DFT results

At the PW91 level, Au2Ag3Pd3In2 (Pm) (remark: doubtful: it includes the strain energy of another functional's geometry) shows an enthalpy of mixing ΔH_mix from the R3m end members AuAg3In and AuPd3In of -25.18 meV atom⁻¹.